{"compound": "HfZrS4", "space_group": "C2/m", "system": "sheet, 2 layers", "method": "DFT-PBEsol", "ionization energy [eV]": 6.59}